Simulation summary

Calculations on Al2S2Te (I41md) with DFT-HSE06 yield a bulk modulus of 29 GPa. With TM, we obtain for rock-salt TiC (Fm-3m) (+2% uniaxial strain along [111], other dimensions held) a theoretical band gap of 0.00 eV. Calculations on Zn2Sc2Zr (I4/mmm) with DFT-HSE06 yield a density of states within about 0.2 eV of the Fermi level of 0.499 states/eV per atom, a shear modulus (Hill average) of 52.72 GPa, a Young's modulus (Hill average) of 128.0 GPa, an elastic constant C11 of 139.3 GPa, an elastic constant C12 of 20.29 GPa and an elastic constant C13 of 57.79 GPa. With rSCAN, we obtain for beta-ZrSi (Cmcm) (remark: doubtful: it includes the strain energy of another functional's geometry) a formation energy of -1.00 eV per atom. In experiments on ZrSi (FeB type, Pnma), the formation enthalpy is -37 kcal/mol (298 K). Calculations on Na2PdH6 (Fm-3m) (+3% uniaxial strain along [001], other dimensions held) with HSE06+BSE yield a binding energy of the lowest direct exciton of 0.808 eV, an energy of the lowest bright exciton of 4.178 eV and a refractive index at 589 nm with excitons of 2.174. With WC, we obtain for CuGa2AsS2 (I-4m2) a formation energy of -0.47 eV per atom. Calculations on NaBaAgSnSe4 (I-4) with SevenNet-0 (machine-learned potential) yield an elastic constant C44 of 8.09 GPa, a Poisson's ratio (Hill average) of 0.395, a longitudinal speed of sound in a polycrystal of 2.680 km/s, a transverse speed of sound in a polycrystal of 1.116 km/s and an elastic Debye temperature of 121.0 K. With DFT-r2SCAN, we obtain for Ge5SiN8 (F-43m) (+0.75% biaxial strain in the (111) plane) a volume of 9.7 Å³ per atom. Calculations on YAgSSe (Cmm2) with DFT-PBEsol yield a theoretical band gap of 0.93 eV. With DFT-PBEsol, we obtain for CdZn2S2Se (R3m) (remark: without LO-TO splitting) a highest zone-center phonon frequency of 319 cm⁻¹. Calculations on YAgGa2Al (I-4m2) with DFT (LDA) yield a formation energy of -0.54 eV per atom. With DFT-r2SCAN, we obtain for GaAl2P3 (Imm2) (+1% uniaxial strain along [100]) a theoretical smallest direct gap of 2.264 eV.